Cu3Sn in P63/mmc / SCAN+rVV10 / density of states within about 0.4 eV of the Fermi level: 0.252 states/eV per atom
CsCl-type RhIn / OFR2 / density of states within about 0.4 eV of the Fermi level: 0.504 states/eV per atom
NiPdAl in P4/mbm, 1 + 1 superlattice / r2SCAN / density of states within about 0.4 eV of the Fermi level: 0.507 states/eV per atom
TaAlSi in Pmn21, 2 + 2 superlattice / r2SCAN / density of states within about 0.4 eV of the Fermi level: 0.304 states/eV per atom
ordered Hf<sub>2</sub>CTe<sub>0.5</sub>Se<sub>0.5</sub> in R3m, 1 + 1 superlattice / HSE06 / density of states within about 0.4 eV of the Fermi level: 0.130 states/eV per atom
ordered YSi<sub>1.5</sub>Ge<sub>1.5</sub> in C2/m, 2 + 2 superlattice / PBEsol / density of states within about 0.4 eV of the Fermi level: 0.349 states/eV per atom
Ti<sub>4</sub>InPb in Amm2, 1 + 1 superlattice / LAK / density of states within about 0.4 eV of the Fermi level: 0.959 states/eV per atom
Ti<sub>2</sub>CdAu in P4mm, 1 + 1 superlattice / rMS-RPBEl (remark: doubtful: the average over energy may be far from the value at the Fermi level itself, and can even change the other way) / density of states within about 0.4 eV of the Fermi level: 0.719 states/eV per atom